{"compound": "amorphous In-Ga-Zn oxide (In:Ga:Zn = 1:4:1)", "system": "O atom (bonded to 2 Ga and 1 Zn; 2.67 Å from the defect) at an O vacancy holding one H (charge -1; as H on metal; the missing O was bonded to 1 In, 1 Ga and 1 Zn; nearest metals Ga at 1.5 Å, In at 1.8 Å, Zn at 2.3 Å, In at 3.4 Å and Ga at 3.6 Å)", "method": "r2SCAN meta-GGA", "remark": "not checked against measurements; a learned potential made the glass; metals trap two of the electrons, and in HSE06 such forms are almost never as stable as charge +1; without the cell's charged background, about 0.2 eV higher per unit of positive charge; with the core hole its sign may differ", "initial-state O 1s binding-energy shift (relative to its element's mean in the defect-free film) [eV]": -0.17, "initial-state O 1s binding-energy shift (relative to the same atom without the defect) [eV]": -0.14}
{"compound": "oxygen vacancy near the interface of a HfO2/SiO2 bilayer on (001)-oriented Si0.75Ge0.25 strained to the lattice parameter of Si", "system": "a-SiO2 region, distance d = 1.3 Å from interface 1, SiO2 on the top Si0.75Ge0.25(001) face", "method": "HISS", "remark": "one site in one model; one charge is only metastable; the same calculation in HSE06 missed its lab check", "transition level above valence band of Si0.75Ge0.25 (+2/0) [eV]": -0.37, "transition level above valence band of Si0.75Ge0.25 (+1/0) [eV]": -0.97}